Computed values

dielectric-dependent PBE0 gives the InGaAs2–a-Tm0.6Ga0.4O1.5 interface (remark: a learned potential made the glass; this method failed its lab check; 4f levels left out) a calculated energy gap of the insulator of 5.238 eV.

r2SCAN+rVV10 gives a Zr3Te(110) (I-4)/Si3Ge(112) (P-4m2) [diamond structure (110)] stack (remark: this method failed a lab check: work of separation) a work of separation of 4.01 J m-2.

r2SCAN+rVV10 predicts that a Si(111) (Fd-3m)/Ge(111) (Fd-3m) stack (remark: not checked against measurements) has a hole barrier from Si into Ge of -0.85 eV and an electron barrier from Ge into Si of -0.47 eV. Experiment gives the interface of Si with Ge a valence band offset of 0.2 eV (Ge's edge is the higher, (111) face, probably less accurate; Ge vacuum-deposited on cleaved Si(111) 2x1, UPS) and a conduction band offset of 0.05 eV (in size, (001) face, Ge deposited by CVD on (001) Si, probably not pseudomorphic, reverse-bias capacitance).

DFT (r2SCAN) predicts that interstitially incorporated Cl at the SiO2/Si(001) boundary, graded interface structure (0.84×10¹⁴ per cm²) (remark: another sort of site lies lower; an idealized interface; this method failed its lab check) has a segregation energy from bulk Si of -1.85 eV and a dopant-induced potential step at the SiO2/Si interface (positive when SiO2 bands rise relative to Si) of -0.19 eV.

r2SCAN+rVV10 predicts that Pnma LaGaO3(100) on Pm-3m SrTiO3(110) (remark: this method missed its lab check) has a hole barrier from LaGaO3 into SrTiO3 of -0.22 eV and an electron barrier from SrTiO3 into LaGaO3 of 1.98 eV.

r2SCAN+rVV10 gives a Sb2Te(0001) (P-3m1)/MgO(100) (Fm-3m) stack a minimum atom–atom distance between film and substrate of 3.42 Å and an interface dipole of 0.11 eV.

DFT (r2SCAN) gives Ru2Si on top of Si(111), with segregated S an interfacial energy γ of 0.03 J m-2.

r2SCAN+rVV10 predicts that a BaTiO3(100) (Amm2)/Ag2SiS3(001) (P21/c) stack has a work of separation of 0.60 J m-2, a minimum atom–atom distance between film and substrate of 2.12 Å and an interface dipole of -1.68 eV.

r2SCAN with HSE06 band edges predicts that TiNi on top of BeTe(110) (remark: this method failed its lab check) has an electron Schottky barrier of 1.36 eV and a hole Schottky barrier of 1.04 eV.

r2SCAN+rVV10 gives a Co2B(110) (I4/mcm)/CaAg(010) (Cmcm) stack a work of separation of 2.46 J m-2, a minimum atom–atom distance between film and substrate of 2.70 Å and a work function difference (Co2B minus CaAg) of 2.36 eV.

r2SCAN+rVV10 with HSE06 band edges predicts that a CaNb2O6(100) (Pbcn)/WSe2(0001) (P63/mmc) stack has a hole barrier from CaNb2O6 into WSe2 of 0.36 eV and an electron barrier from WSe2 into CaNb2O6 of 4.23 eV.

r2SCAN+rVV10 predicts that a MgF2(100) (P42/mnm)/Ag2GeO3(011) (P212121) stack has a work of separation of 0.79 J m-2, a minimum atom–atom distance between film and substrate of 2.06 Å and an interface dipole of 1.36 eV.